When the ligand transfer F* + Al(CH3)3 → CH3* + AlF(CH3)2, which hands CH3 to the added Zr atom (originally bonded to 6 F) on (100) surface of β-ZrF4 with one ZrF4 unit added (1.54 nm² cell) is calculated with r²SCAN+rVV10 (remark: the product has a lower form), the new carbon–zirconium bond length in the product is 2.17 Å.